DFT results

Calculations on Pb₃SiC₂ (P3m1) with rev-vdW-DF2 yield an E_f of 0.8 eV per atom.
Calculations on the (11-20) surface of Na3Li3Sb2 (P3m1) (5.1 Å film) with HSE06@PBE (remark: doubtful: the k-mesh, or the interpolation on it, may be too coarse) yield an E_vac − E_VBM of 2.8 eV.
With PW91, we obtain for ordered Sn₀.₁₂₅Si₀.₈₇₅(010) surface (Cmm2) (hydrogen-terminated film, 19.0 Å thick) an electron affinity (EA) of 4.0 eV.
Calculations on a freestanding sheet of GeBiSbTe₄ (R3m) (2-layer) with r²SCAN+rVV10 (remark: doubtful) yield an electron affinity (EA) of 5.2 eV.
With PBEsol, we obtain for LuGa2AlO6 (R3) a unit-cell parameter a of 5.091 angstrom and a c of 13.58 angstrom.
Calculations on Ga₂AlSbAs₂(11-20) surface (P3m1) (film thickness 8.2 Å) with PBE+D3(BJ) yield an electron affinity (EA) of 4.1 eV.
Calculations on GaAlNAs(11-20) surface (R3m) (film thickness 7.1 Å) with PBEsol yield a specific surface energy of 0.3 J m⁻².
Calculations on ordered Hf₀.₇₅Zr₀.₂₅S₂ (P2/m) with PBE+D3(BJ) yield a unit-cell parameter a of 8.493 angstrom, a b-axis lattice constant of 3.614 angstrom, a c of 8.497 angstrom, a crystal density of 5.643 g/cc, an average nearest-neighbour interatomic distance of 2.541 angstrom and a conventional unit-cell parameter β of 94.85 °.
Calculations on ordered Ba₀.₅Sr₀.₅Hf₀.₅Ti₀.₅O₃ (Pmm2) with r²SCAN+D3(BJ) yield a cell volume per atom of 13 Å3/atom.
Calculations on Ca₂P(10-11) surface (R-3m) (film thickness 10.6 Å) with r2SCAN yield an electronic density of states near the Fermi level (within about 0.2 eV) of 0.462 states/eV per atom.
Calculations on PbSnCl₄ (Pmn2₁) with r²SCAN+rVV10 yield an average electron effective mass of 0.87 m_e.
In experiments on bulk MnAs (P63/mmc), the band gap is 0 eV (metallic, no gap). Calculations on MnAs(001) surface (Pnma) (film thickness 11.9 Å) with PBEsol yield a theoretical E_g of 0.0 eV.